Si-terminated CoSi2(111) with one Co atom 0.7 Å below the surface replaced by Cl was studied in r2SCAN+rVV10 on rescaled rev-vdW-DF2 geometries (remark: the same calculation in rev-vdW-DF2 missed its lab check on pure metals; the thin clean slab is slightly more stable with its upper planes slid; metastable, as the impurity lies over 1 eV lower away from the site), where its formation energy of substitutional Cl on the Co site, with μ_Cl from gas-phase HCl − ½ H2 and μ_Co from ferromagnetic bulk Co equals 2.97 eV and its segregation energy E_seg with respect to the same type of site at a depth of 3.8 Å (negative if this site is favoured) equals -0.83 eV. Within rev-vdW-DF2, Sn in place of one Ta atom 0.8 Å below the Si-terminated TaSi2(10-12) surface (Sn relaxes off the site) (remark: this method missed its lab check on pure metals) is found to have an impurity formation energy E_form for Sn in place of Ta, relative to the elemental solids α-Sn and Ta of 1.52 eV. Within r2SCAN+rVV10 on rescaled rev-vdW-DF2 geometries, N substituting for one Rh atom 4.5 Å beneath the stepped Rh(211) surface (structural relaxation displaces nitrogen from the site) (remark: the same calculation in rev-vdW-DF2 missed its lab check on pure metals; the slab may have a lower magnetic state) is found to have a N-on-Rh defect formation energy E_f (chemical potentials: gas-phase NH3 − 3/2 H2 for N, elemental solid for Rh) of 3.69 eV. Co/Si-terminated CoSi(100) with one Si atom 4.4 Å below the surface replaced by F was studied in RPBE on rescaled rev-vdW-DF2 geometries (remark: the same calculation in rev-vdW-DF2 missed its lab check on pure metals; the clean slab may be magnetic), where its substitutional formation energy E_f (μ_F from gaseous HF minus 1/2 H2, μ_Si from bulk solid Si) equals 4.72 eV.